Simulation summary

| Crystal | Space group | Method | Result |
|---|---|---|---|
| orthorhombic CsAgTe | Pmma, No. 51 | r2SCAN+rVV10 | formation energy -0.73 eV atom⁻¹ |
| orthorhombic RaZnAlSbTe2 | P2221, No. 17 | r2SCAN+D4 | shear modulus of elasticity 23 GPa; Young's modulus 58 GPa |